{"compound": "amorphous Zr70Pb30 oxide", "method": "r2SCAN+rVV10", "remark": "a learned potential made the glass", "electronic dielectric constant": 4.76, "static dielectric constant": 24.8}
{"compound": "a-La2O3", "system": "point defect Ti_i, averaged over sites", "method": "HSE06", "remark": "this method failed its lab check; a learned potential made the glass", "transition level above valence band (+2/0) [eV]": 4.08, "transition level below conduction band (+2/0) [eV]": 0.70}
{"compound": "amorphous La47Al28Hf25 oxynitride with 44% N", "method": "r2SCAN+rVV10", "remark": "a learned potential made the glass", "harmonic heat capacity (500 K) [J/(g K)]": 0.380, "harmonic heat capacity (600 K) [J/(g K)]": 0.392}
{"compound": "a-Te-Ga-Sb-Se (17 at.% Ga, 15 at.% Sb and 6 at.% Se, balance Te)", "method": "r2SCAN+rVV10", "remark": "a learned potential made the glass", "density [g/cm³]": 5.59}
{"compound": "amorphous La2Hf2O7", "system": "Mo on Hf's site, mean over sites", "method": "r2SCAN", "remark": "the same calculation in HSE06 failed its lab check; a learned potential made the glass", "transition level above valence band (+2/+1) [eV]": 1.77, "transition level above valence band (+1/0) [eV]": 2.42, "transition level above valence band (0/-1) [eV]": 2.96}
{"compound": "amorphous Al82La18 oxide", "method": "r2SCAN+rVV10", "remark": "a learned potential made the glass", "Cahill-Pohl minimum thermal conductivity at 300 K [W/(m K)]": 1.2, "Cahill-Pohl minimum thermal conductivity at high temperature [W/(m K)]": 1.4, "longitudinal speed of sound [km/s]": 6.50, "transverse speed of sound [km/s]": 3.48}
{"compound": "a-(Hf0.81Si0.1Zr0.09)O2", "method": "r2SCAN", "remark": "a learned potential made the glass", "static dielectric constant": 17.888}
{"compound": "a-Si:H (44 at.% H, mass density 1.968 g cm⁻³)", "method": "r2SCAN", "remark": "a learned potential made the glass", "static dielectric constant": 9.968}